Simulation summary

cubic Ga$_{3}$AlP$_{4}$ (P$\bar{4}$3m, No. 215), Ar$_\text{i}$ center, an ordered alloy / DD-RSH-CAM / r$_{min}$(Ar–Ga), charge state q = +2: 2.50 Å / r$_{min}$(Ar–Al), charge state q = 0: 2.45 Å